At the PBEsol level, the band of the bend of OH bonded to two Hf (the 4th highest in wavenumber of 6 such; one mode per cell) at the reacting site after the step O-H* + TaCl5 → O-TaCl4* + HCl on (1̄11) facet of monoclinic HfO₂ hydroxylated to 2.3 terminal and 2.3 bridging OH sites per nm² (1.3 nm² per periodic cell) (remark: such values missed their lab check in r2SCAN+rVV10; the product may have lower forms) shows a vibrational frequency in the harmonic approximation of 888 cm-1.
According to r2SCAN+rVV10, the band of the antisymmetric C-H stretch of CH3 bonded to Al (4 modes per cell) at the reacting site after the step Hf-O-H* + AlMe3 → Hf-O-AlMe2* + CH4 (earlier: HfCl4 binds at O-H and loses Cl as HCl, then H2O replaces the grafted group's Cl with OH, releasing HCl (three times)) on α-cristobalite SiO2(101) with 4.9 single silanols per nm² (1.6 nm² cell) (remark: such values missed their lab check in r2SCAN+rVV10; the product may have lower forms) has an ω_harm (intensity-weighted mean) of 3072 cm-1, a 0→1 transition wavenumber (Morse oscillator estimate) of 2943 cm-1 and a harmonic wavenumber after deuteration (H → D) of 2270 cm-1.
According to rev-vdW-DF2, the band of the bend of NH bonded to Mo and N (mixed with the motion of the slab's own bonds; the lower in wavenumber of 2 such; 2 modes per cell) at the reacting site after the step N-MoF5* + N2H4 → N-MoF4(NHNH2)* + HF (earlier: MoF6 binds at N-H and loses F as HF; one surface proton had also moved) on β-Si₃N₄(0001) (NH₂: 6.0 nm⁻², NH: 6.0 nm⁻²) (1.5 nm² per periodic cell) (remark: such values missed their lab check in r2SCAN+rVV10; the product may have lower forms; less sure, as it couples to atoms that were held) has an ω_harm (intensity-weighted mean) of 666 cm-1.
At the rev-vdW-DF2 level, the band of the rock of CH3 bonded to Mo and Si (the lower in wavenumber of 2 such; 3 modes per cell) at the reacting site before the step F* + SiMe3* → SiMe3F (earlier: SiMe3F dissociates at its bond to F) on bare Mo(110) (1.1 nm² cell) (remark: such values missed their lab check in r2SCAN+rVV10) shows an ω_harm (intensity-weighted mean) of 725 cm-1.
At the PBEsol at r2SCAN's lattice level, Hᵢ–V_Be in wurtzite beryllium oxide (charge -1, Cs symmetry, local vibrational mode: the 3rd highest of 3, a bend or wag of H across its bond to O) (remark: its lab check passed, but had no case like this; may lie within the host's longitudinal optical band) shows a vibrational frequency in the harmonic approximation of 1074 cm-1.
At the r2SCAN level, P on Ge's site next to interstitial O in diamond-cubic Ge (space group Fd-3m) (at the measured lattice, charge +1, Cs symmetry, local vibrational mode: the 3rd highest of 4) shows a vibrational frequency in the harmonic approximation of 379 cm-1 and a harmonic vibrational frequency (64-site supercell, single k-point) of 379 cm-1.
According to PBEsol at r2SCAN's lattice, Te_As–N_As in zinc-blende gallium arsenide (space group F4̄3m) (charge +1, Cs symmetry, local vibrational mode: the 2nd highest of 3) has a harmonic vibrational frequency (64-site supercell, single k-point) of 440 cm-1.
At the r2SCAN level, Y_La–Si_La in A-type lanthanum oxide (charge +1, C1 but nearly Cs symmetry, local vibrational mode: the highest of 4, mainly a stretch of O-Si) (remark: its lab check passed, but had no case like this) shows a vibrational frequency in the harmonic approximation of 875 cm-1, a harmonic LVM frequency ω with ³⁰Si instead of ²⁸Si as the defect Si atom of 862 cm-1 and a harmonic wavenumber after ¹⁶O → ¹⁸O isotopic substitution of one oxygen atom 1.64 Å from the defect's silicon of 857 cm-1.
According to r2SCAN+rVV10, the band of the Zr-F stretch of F bonded to two Zr (mixed with the antisymmetric Zr-F stretch of F bonded to three Zr; the lower in wavenumber of 2 such; 3 modes per cell) on fluorinated monoclinic ZrO2(-111), with 18.0 F per nm² (1.3 nm² per periodic cell) (remark: such values missed their lab check in r2SCAN+rVV10; less sure, as it couples to atoms that were held) has an ω_harm (intensity-weighted mean) of 464 cm-1.
According to PBEsol, the band of the symmetric C-H stretch of CH3 bonded to N (mixed with the symmetric C-H stretch of CH2 bonded to N and Ru; one mode per cell) at the reacting site after the step NMe2* → MeN=CH2* + H* (earlier: NMe2 is adsorbed alone) on bare Ru(0001) (1.0 nm² cell) (remark: such values missed their lab check in r2SCAN+rVV10; the product may have lower forms) has a vibrational frequency in the harmonic approximation of 2835 cm-1.
According to PBEsol at r2SCAN's lattice, Hᵢ–N_O in theta-alumina (space group C2/m) (charge 0, at a 3-fold site of O, Cs symmetry, local vibrational mode: the 2nd highest of 2, a bend or wag of H across its bond to N) (remark: may lie within the host's longitudinal optical band) has a vibrational frequency in the harmonic approximation of 983 cm-1.
At the r2SCAN+rVV10 level, the band of the O-H stretch of OH bonded to Ga and In (2 modes per cell) at the reacting site before the step O-H* + O-AlCl2* → (O)2AlCl* + HCl (earlier: AlCl3 monomer binds at O-H and loses Cl as HCl) on amorphous InGaZnO4 with 6.9 OH per nm² (1.2 nm² cell) (remark: such values missed their lab check in r2SCAN+rVV10; one small patch, and a learned potential made the glass; other bonds also changed, which the equation doesn't show) shows an ω_harm (intensity-weighted mean) of 3758 cm-1, a 0→1 transition wavenumber (Morse oscillator estimate) of 3572 cm-1 and a harmonic wavenumber after deuteration (H → D) of 2735 cm-1.
According to PBEsol at r2SCAN's lattice, V_O–N_O in rutile germanium dioxide (space group P4₂/mnm) (charge +1, nearly C2v symmetry, local vibrational mode: the only one) (remark: its lab check passed, but had no case like this) has a vibrational frequency in the harmonic approximation of 922 cm-1.
According to PBEsol, the band of the skeletal bend at C bonded to three C and N (mixed with the rock of CH3 bonded to C; skeletal bend at Mo bonded to three N and Si; the higher in wavenumber of 2 such; one mode per cell) at the reacting site after the step Si-H* + Mo(NtBu)2(NMe2)2 → Si-Mo(NtBu)2(NMe2)* + HNMe2 on H–Si(100)(2×1) with one Si–H bond per dimer atom (1.2 nm² per periodic cell) (remark: the product may have lower forms) has a vibrational frequency in the harmonic approximation of 448 cm-1.
At the PBEsol level, the band of the C-H stretch of CH bonded to two C and Ir (the higher in wavenumber of 2 such; 4 modes per cell) at the reacting site after the step RuCp2 → Ru(C5H5)* + C5H5* on bare Ir(111) surface (1.0 nm² per periodic cell) (remark: such values missed their lab check in r2SCAN+rVV10; the product may have lower forms) shows an ω_harm (intensity-weighted mean) of 3092 cm-1.
At the PBEsol at r2SCAN's lattice level, Beᵢ–Sc_Ga in wurtzite gallium nitride (space group P6₃mc) (charge +2, Cs symmetry, local vibrational mode: the 2nd highest of 7) shows a vibrational frequency in the harmonic approximation of 814 cm-1.
According to rev-vdW-DF2, the band of the skeletal bend at Mo bonded to Cl and four O (mixed with the skeletal bend at Ga bonded to Cl and three O; one mode per cell) at the reacting site after the step MoO2Cl2 → MoO2Cl* + Cl* on clean β-Ga₂O₃(010) surface (1.4 nm² per periodic cell) (remark: such values missed their lab check in r2SCAN+rVV10; other bonds also changed, which the equation doesn't show; the product may have lower forms; less sure, as it couples to atoms that were held) has a vibrational frequency in the harmonic approximation of 435 cm-1.
According to r2SCAN+rVV10, a gain peak (mostly the C-H stretch of CH bonded to two C and Ru) in the infrared difference spectrum (after less before, reacting groups only, field normal to the surface, 20 cm-1 line width) of the step RuCp2 → Ru(C5H5)* + C5H5* on bare Al(111) surface (1.1 nm² per periodic cell) (remark: such values missed their lab check in r2SCAN+rVV10; the product may have lower forms) has a vibrational frequency in the harmonic approximation of 3231 cm-1.
According to RPBE at r2SCAN's lattice, Fᵢ–Mg_Si in 4H-silicon carbide (4H polytype, charge +1, C1 but nearly Cs symmetry, local vibrational mode: the 3rd highest of 5, mostly of atoms other than the defect's F and Mg, in a phonon gap) (remark: its lab check passed, but had no case like this; the ground state's spin is unsure) has a vibrational frequency in the harmonic approximation of 662 cm-1.
According to RPBE at r2SCAN's lattice, Hᵢ–Hᵢ in cubic yttrium oxide (charge 0, C1 symmetry, local vibrational mode: the 3rd highest of 6) (remark: the structure may be metastable in r2SCAN) has a vibrational frequency in the harmonic approximation of 1111 cm-1.